When AgH4C2N3Se2 [#14] (fixed AgH4C2N3S2 cell) is calculated with rVV10, the electron effective mass is 1.04 m_e.
We ran rev-vdW-DF2 on GaAgP2Se6 [#163] (-1% biaxial strain parallel to (0001)) and found that its electron effective mass is 0.17 m_e.
When Be2Mg3Se2Te3 [R3m] (-2% biaxial strain in the (0001) plane) is calculated with HSE06, the electron effective mass is 0.23 m_e.
When Sn3TiS7Se [#160] (uniaxial strain ε = +1% along [0001]) is calculated with HSE06, the electron effective mass is 0.49 m_e.
When Pb2CN2Cl2 [C2/m] is calculated with HLE17 (remark: doubtful), the electron effective mass is 0.90 m_e.
We ran HSE06 on ZrCdSi2O7 [#5] and found that its electron effective mass is 0.55 m_e.
We ran r2SCAN on Ba3As2S8 [P-3m1] (-1.5% biaxial strain in the (0001) plane) and found that its electron effective mass is 0.38 m_e.
When AgC2N3 [#63] (uniaxial strain ε = -1% along [001]) is calculated with HSE06, the electron effective mass is 0.44 m_e.
We ran PBEsol on lead niobium oxide (PbNb6O16) [#38] and found that its electron effective mass is 0.54 m_e.
When hexagonal perovskite NiBaO3 is calculated with PBEsol+U (remark: doubtful), the electron effective mass is 1.42 m_e.
When calcium carbide (CaC2) [#139] (+4.5% biaxial strain parallel to (001)) is calculated with AM05, the electron effective mass is 0.46 m_e.
We ran r²SCAN+D3(BJ) on SeO3 [Cmcm] (at 4 GPa) and found that its electron effective mass is 0.54 m_e.
When CaBaGeS4 [#11] is calculated with PBEsol, the electron effective mass is 0.70 m_e.
We ran PBEsol on Bi2SnTeSe4 [P1] (remark: doubtful) and found that its electron effective mass is 0.29 m_e.
We ran r2SCAN on NiZnGe6N6 [Fm-3m] and found that its electron effective mass is 0.42 m_e.
When KRb5Ag2Br4 [C2/m] is calculated with r²SCAN+SOC, the electron effective mass is 0.69 m_e.
When Si2H2Cl4 [#14] (uniaxial strain ε = +1% along [001]) is calculated with LAK (remark: doubtful), the electron effective mass is 1.84 m_e.
When SrCaF4 [P4/mmm] is calculated with r2SCAN, the electron effective mass is 0.57 m_e.
When lithium cadmium indium selenide (LiCdInSe3) [#8] (+2% biaxial strain parallel to (010)) is calculated with r2SCAN, the electron effective mass is 0.18 m_e.
We ran PBEsol on Ga2BPAs2 [#44] (+1% biaxial strain parallel to (001)) (remark: doubtful: the gap is so narrow that the bands may be inverted) and found that its electron effective mass is 0.32 m_e.
When TiSHCl [#160] is calculated with optB86b-vdW, the electron effective mass is 1.60 m_e.
We ran PBEsol on 4H-SiC (sheared by +3% between the [1-100] and [11-20] axes) and found that its electron effective mass is 0.34 m_e. As measured, unstrained SiC (4H, P63mc) has an electron mass of 0.36 m_e (300 K).
When AlIn5As2P4 [#1] (-0.5% biaxial strain parallel to (010)) is calculated with PBEsol, the electron effective mass is 0.06 m_e.
When potassium gold sulfide (KAuS2) [#63] (fixed RbAuS2 cell) is calculated with r2SCAN, the electron effective mass is 0.58 m_e.